Computed values

Crystal & Symmetry & Case & Theory & Remark & Result \\
\hline
Zn$_2$Si$_2$PSb$_2$As & C2 & +4.5% (001) biaxial strain & HSE06 & - & largest Si–ligand distance in the first coordination shell 2.621 angstrom; lattice strain Δd/d$_0$ of the (001) planes -2.987 % \\
Sn4Ge3Si3 & Imm2 & -4.5% biaxial strain in the (001) plane & r²SCAN & - & largest Si–ligand distance in the first coordination shell 2.553 angstrom; lattice strain Δd/d$_0$ of the (001) planes 3.804 % \\
CoPdNi$_2$Si$_4$ & Pm & -1.5% (001) biaxial strain & r²SCAN & - & largest Si–ligand distance in the first coordination shell 2.712 angstrom; lattice strain Δd/d$_0$ of the (001) planes 1.391 % \\
HfTi$_3$Si$_2$Ge$_2$ & Pm & under uniaxial strain of +1.5% in the [001] direction & r²SCAN & - & largest Si–ligand distance in the first coordination shell 2.803 angstrom; mean lateral strain ε$_{lat}$ -0.411 % \\
α-SrSiO$_3$ & C2/c & -1.5% (010) biaxial strain & r²SCAN & - & largest Si–ligand distance in the first coordination shell 1.671 angstrom; lattice strain Δd/d$_0$ of the (010) planes 1.486 % \\
SiI3At & Pmn21 & at 2 GPa & HSE06+D3 & - & largest Si–ligand distance in the first coordination shell 2.503 angstrom; relative volume change -21.94 % \\
CuSiO3 & Pmma & -0.8% biaxial strain in the (001) plane & r2SCAN+D3(BJ) & not the ground state & largest Si–ligand distance in the first coordination shell 1.658 angstrom; lattice strain Δd/d$_0$ of the (001) planes 1.030 % \\
VNiSi & Pnma & under uniaxial strain of -1.2% in the [001] direction & r²SCAN & - & largest Si–ligand distance in the first coordination shell 2.549 angstrom; mean lateral strain ε$_{lat}$ 0.381 % \\